Calculated properties

## silicon(IV) oxide [P3₁21], trigonal α-quartz lattice, stretched along [0001], other strains unconstrained
r2SCAN results
stored elastic energy at 42.5% elongation: 903.1 meV per atom
stored elastic energy at 45% elongation: 1021.9 meV per atom

## elemental silicon [Fd-3m], compressed along the [111] axis, cell otherwise free to relax
r2SCAN results
stored elastic energy at 21% strain in compression: 528.6 meV per atom
stored elastic energy at 22% strain in compression: 570.3 meV per atom

## aluminum(III) oxide [R-3c], corundum structure, (11-20)[1-100] shear, all other stress components relaxed
r2SCAN results
E_strain at shear strain γ = 1.4%: 0.9 meV per atom
E_strain at shear strain γ = 3.5%: 5.4 meV per atom
E_strain at shear strain γ = 7%: 21.4 meV per atom
E_strain at shear strain γ = 10.5%: 46.9 meV per atom
E_strain at shear strain γ = 14%: 80.1 meV per atom

## WSi2 [I4/mmm], C11b structure, in compression along [110], other stresses relaxed
r2SCAN results
stored elastic energy at 0.8% strain in compression: 1.3 meV per atom
stored elastic energy at 2% strain in compression: 8.5 meV per atom
stored elastic energy at 4% strain in compression: 35.4 meV per atom
stored elastic energy at 6% strain in compression: 83.1 meV per atom
stored elastic energy at 8% strain in compression: 153.6 meV per atom
stored elastic energy at 10% strain in compression: 248.7 meV per atom

## ruthenium monoaluminide [Pm-3m], under equibiaxial tensile strain in the (111) plane, relaxed along the normal
r2SCAN results
remark: run without spin, though a magnetic state lies lower at the highest stress; past the first instability in r2SCAN
elastic strain energy per atom under a biaxial strain of 22%: 1072.8 meV per atom
elastic strain energy per atom under a biaxial strain of 24%: 1210.6 meV per atom

## wolfram [Im-3m], tensile axis ∥ [211], all other σij = 0
r2SCAN results
stored elastic energy at 15% elongation: 289.0 meV per atom
stored elastic energy at 16.2% elongation: 325.0 meV per atom
stored elastic energy at 17.5% elongation: 361.4 meV per atom
stored elastic energy at 18.8% elongation: 396.7 meV per atom
stored elastic energy at 20% elongation: 429.2 meV per atom

## elemental tantalum [Im-3m], under equibiaxial tensile strain in the (100) plane, relaxed along the normal
r2SCAN results
elastic strain energy per atom under a biaxial strain of 15%: 398.6 meV per atom
elastic strain energy per atom under a biaxial strain of 15.2%: 412.4 meV per atom
elastic strain energy per atom under a biaxial strain of 15.5%: 426.2 meV per atom
elastic strain energy per atom under a biaxial strain of 15.8%: 439.9 meV per atom
elastic strain energy per atom under a biaxial strain of 16%: 452.9 meV per atom

## titanium disilicide [Fddd], C54 phase with b < a < c, strained uniaxially along the (001) normal, no lateral cell relaxation
r2SCAN results
stored elastic energy at 1.2% elongation: 2.7 meV per atom
stored elastic energy at 3% elongation: 15.8 meV per atom
stored elastic energy at 6% elongation: 56.7 meV per atom
stored elastic energy at 9% elongation: 115.2 meV per atom

## nickel monosilicide [Pnma], MnP prototype, b < a < c setting, pure shear stress on (101) along [010], other strains free to relax
r2SCAN results
E_strain at shear strain γ = 1.4%: 0.9 meV per atom
E_strain at shear strain γ = 3.5%: 5.9 meV per atom
E_strain at shear strain γ = 7%: 23.4 meV per atom
E_strain at shear strain γ = 8.8%: 36.2 meV per atom
E_strain at shear strain γ = 10.5%: 51.2 meV per atom
E_strain at shear strain γ = 11.4%: 59.6 meV per atom

## gallium mononitride [P6₃mc], wurtzite, (11-22)[11-2-3] shear, all other stress components relaxed
r2SCAN results
E_strain at shear strain γ = 21%: 187.3 meV per atom
E_strain at shear strain γ = 23.2%: 223.5 meV per atom
E_strain at shear strain γ = 24.5%: 245.0 meV per atom
E_strain at shear strain γ = 26.2%: 274.6 meV per atom
E_strain at shear strain γ = 28%: 304.5 meV per atom

## magnesium monoxide [Fm-3m], fully relaxed (111)[-1-12] shear deformation
r2SCAN results
E_strain at shear strain γ = 1.4%: 0.7 meV per atom
E_strain at shear strain γ = 3.5%: 4.3 meV per atom
E_strain at shear strain γ = 7%: 16.5 meV per atom
E_strain at shear strain γ = 10.5%: 35.5 meV per atom
E_strain at shear strain γ = 14%: 60.1 meV per atom

## ZrN [Fm-3m], in shear on (111) along [11-2], other stresses relaxed
r2SCAN results
remark: past the first instability in r2SCAN
E_strain at shear strain γ = 49%: 1058.6 meV per atom
E_strain at shear strain γ = 52.5%: 1169.0 meV per atom

## Al [Fm-3m], in tension along [211], other stresses relaxed
r2SCAN results
stored elastic energy at 1% elongation: 0.6 meV per atom
stored elastic energy at 2.5% elongation: 3.3 meV per atom
stored elastic energy at 5% elongation: 12.5 meV per atom
stored elastic energy at 7.5% elongation: 26.3 meV per atom
stored elastic energy at 10% elongation: 43.6 meV per atom
stored elastic energy at 12.5% elongation: 63.2 meV per atom

## Rh [Fm-3m], in shear on (111) along [-1-12], other stresses relaxed
r2SCAN results
E_strain at shear strain γ = 1.4%: 1.2 meV per atom
E_strain at shear strain γ = 3.5%: 7.7 meV per atom
E_strain at shear strain γ = 7%: 30.8 meV per atom
E_strain at shear strain γ = 10.5%: 68.5 meV per atom
E_strain at shear strain γ = 14%: 118.6 meV per atom
E_strain at shear strain γ = 17.5%: 176.9 meV per atom

## indium monophosphide [F-43m], fully relaxed (001)[100] shear deformation
r2SCAN results
remark: past the peak, where the crystal may have given way
E_strain at shear strain γ = 30.6%: 429.6 meV per atom

## GaAs [F-43m], ordered alloy with B on 1 of 8 Ga sites, neutral Ga7BAs8 cell of symmetry F-43m, in tension along [111], other stresses relaxed
r2SCAN results
stored elastic energy at 1% elongation: 1.0 meV per atom
stored elastic energy at 2.5% elongation: 6.1 meV per atom
stored elastic energy at 5% elongation: 23.3 meV per atom
stored elastic energy at 7.5% elongation: 50.0 meV per atom
stored elastic energy at 8.8% elongation: 65.8 meV per atom
stored elastic energy at 10% elongation: 82.0 meV per atom

## hafnium(IV) oxide [P2₁/c], baddeleyite type, a < b < c, β = 100°, shear plane (011), shear direction [100], all other σij = 0
r2SCAN results
E_strain at shear strain γ = 11.8%: 51.6 meV per atom

## strontium titanium trioxide [Pm-3m], cubic perovskite structure, relaxed shear deformation along [100] on (001)
r2SCAN results
remark: in r2SCAN the structure is unstable, or nearly so, even before it's strained
E_strain at shear strain γ = 21%: 205.9 meV per atom
E_strain at shear strain γ = 24.5%: 280.2 meV per atom
E_strain at shear strain γ = 28%: 362.7 meV per atom
E_strain at shear strain γ = 31.5%: 449.0 meV per atom
E_strain at shear strain γ = 35%: 534.0 meV per atom

## Ag [Fm-3m], in tension along [110], other stresses relaxed
r2SCAN results
stored elastic energy at 8.8% elongation: 17.7 meV per atom
stored elastic energy at 10% elongation: 20.8 meV per atom

## titanium(III) nitride [Fm-3m], uniaxial strain εzz, z ⊥ (111), εxx = εyy = εxy = 0
r2SCAN results
remark: past the first instability in r2SCAN
stored elastic energy at 51% elongation: 2261.9 meV per atom

## elemental ruthenium [P6₃/mmc], tensile axis ∥ [0001], all other σij = 0
r2SCAN results
stored elastic energy at 1% elongation: 2.4 meV per atom
stored elastic energy at 2.5% elongation: 14.6 meV per atom
stored elastic energy at 5% elongation: 55.9 meV per atom

## nickel monoaluminide [Pm-3m], uniaxial strain εzz, z ⊥ (111), εxx = εyy = εxy = 0
r2SCAN results
remark: past the first instability in r2SCAN
stored elastic energy at 33% elongation: 573.3 meV per atom
stored elastic energy at 36% elongation: 636.9 meV per atom

## zinc monoxide [P6₃mc], wurtzite, (11-20)[0001] shear, all other stress components relaxed
r2SCAN results
E_strain at shear strain γ = 1.4%: 0.3 meV per atom
E_strain at shear strain γ = 3.5%: 1.8 meV per atom
E_strain at shear strain γ = 7%: 7.0 meV per atom
E_strain at shear strain γ = 10.5%: 15.6 meV per atom
E_strain at shear strain γ = 14%: 27.7 meV per atom
E_strain at shear strain γ = 17.5%: 43.2 meV per atom

## trisilicon tetranitride [P6₃/m], β-Si₃N₄ prototype, compression ∥ [0001], all other σij = 0
r2SCAN results
stored elastic energy at 0.8% strain in compression: 1.1 meV per atom
stored elastic energy at 2% strain in compression: 7.2 meV per atom
stored elastic energy at 4% strain in compression: 30.0 meV per atom
stored elastic energy at 6% strain in compression: 70.1 meV per atom
stored elastic energy at 8% strain in compression: 129.7 meV per atom
stored elastic energy at 10% strain in compression: 210.9 meV per atom